Computed values

## TaP (I41md), lattice fixed to that of TaAs
DFT (PBEsol) results
mean distance to the nearest neighbour: 2.590 Å
mean distance from the P site to its 6 nearest neighbours: 2.603 Å